Calculated properties

With r2SCAN+rVV10, we obtain for RuO4 adsorbed on a full inhibitor layer of HCOOH (bound by HCOOH → CHO2* + ½ H2; 6.7 per nm²), less one molecule per cell, on clean Cu(111) surface (1.48 nm² cell) (remark: not checked against measurements) a molecular adsorption energy (negative if bound) of -2.51 eV.
Calculations on the reaction (EtCp)* → cyclo[C(CH2CH2)CHCHCHCH]* + H* on Mo(110) with harmonic transition-state theory on RPBE//rev-vdW-DF2 yield a log10 of the forward rate constant in s⁻¹ (200 °C) of 3.4, a log10 of the forward rate constant in s⁻¹ (300 °C) of 4.9, a log10 of the forward rate constant in s⁻¹ (400 °C) of 6.0 and a log10 of the backward rate constant in s⁻¹ (300 °C, per site at unit coverages) of 3.7.
Calculations on a pair made of B incorporated on the Si sublattice and F incorporated on the C sublattice (B_Si–F_C) in 4H-SiC (in its lowest form at each charge) with DD-r2SCAN (remark: its two charges lie on unlike sites or axes; not checked against measurements) yield a transition level above valence band (+2/0) of 1.89 eV, a pressure coefficient of the transition level's height above the valence band (+2/0) of 4 meV/GPa and a pressure coefficient of the transition level's depth below the conduction band (+2/0) of -1 meV/GPa.
Calculations on an isolated pair of neutral Te and Tl atoms (lowest electronic state found) with scalar-relativistic r2SCAN yield a highest occupied orbital energy (0.9 Å apart) of -2.55 eV, a highest occupied orbital energy (1 Å apart) of -2.30 eV, a highest occupied orbital energy (1.1 Å apart) of -2.59 eV, a highest occupied orbital energy (1.2 Å apart) of -3.03 eV, a highest occupied orbital energy (1.3 Å apart) of -3.48 eV and a highest occupied orbital energy (1.4 Å apart) of -3.87 eV.
With rev-vdW-DF2//r2SCAN+rVV10, we obtain for the reaction Ru(EtCp)2 → Ru(EtCp)* + EtCp* (Ru(EtCp)2 = bis(ethylcyclopentadienyl)ruthenium) on amorphous WO3 with 4.1 OH per nm² (a model of tungsten's native oxide) (1.46 nm² cell) (remark: r2SCAN+rVV10 missed its lab check on barriers; a higher saddle may lie on the way; one patch of a glass that a learned potential made; the saddle covers only part of the step) an activation barrier (from the adsorbed state) of 2.65 eV and a transition-state energy (relative to the separated reactants) of 1.68 eV.
Calculations on a P4mm BaTiO3(001) slab between two SrO-terminated SrRuO3(001) electrodes held at the same potential (17 cation planes thick, ending in TiO2, cubic perovskite SrRuO3 strained to fit the film, abrupt single-domain model, with Hf in place of all the outermost cations at its top interface, polarized away from the top interface, planes counted from the interface that the polarization points away from) with r2SCAN+rVV10 (remark: not checked against measurements) yield an out-of-plane polar cation-anion offset in cation plane 1 of 0.19 Å, an out-of-plane polar cation-anion offset in cation plane 2 of 0.08 Å, an out-of-plane polar cation-anion offset in cation plane 3 of 0.09 Å, an out-of-plane polar cation-anion offset in cation plane 4 of 0.09 Å, an out-of-plane polar cation-anion offset in cation plane 5 of 0.10 Å and an out-of-plane polar cation-anion offset in cation plane 6 of 0.08 Å.
With transition-state theory on ωB97M-V//r2SCAN+rVV10, we obtain for the reaction O-[C3H9Si]* + GaMe3 → O-GaMe2* + [C3H9Si]Me (GaMe3 = trimethylgallium) at a full inhibitor layer of (dimethylamino)trimethylsilane (bound by SiMe3(NMe2) + H* → SiC3H9* + C2H7N; 2.7 per nm²) on a-Al2O3 with an OH site density of 7.2 sites/nm² (1.11 nm² cell, gas at 10 Pa) (remark: not checked against measurements; one patch of a glass that a learned potential made; the slab has a lower form; with estimated vibrations) a log10 of the net rate per site in s⁻¹, ignoring competing reactions (150 °C) of -15.8, a log10 of the net rate per site in s⁻¹, ignoring competing reactions (250 °C) of -13.1 and a log10 of the net rate per site in s⁻¹, ignoring competing reactions (350 °C) of -11.3.
Calculations on the band of the antisymmetric Si-H stretch of SiH3 bonded to Ge (4 modes per cell) at the reacting site after the step Si2H6(g) → SiH3* + SiH3* (at neighbouring atoms of two dimers in one row (bare Ge and bare Ge)) on otherwise H-covered Si(001)-2×1 (2.4 nm² cell) with DFT (PBEsol) (remark: the product may have lower forms) yield a mean length of the stretching bonds of 1.499 Å.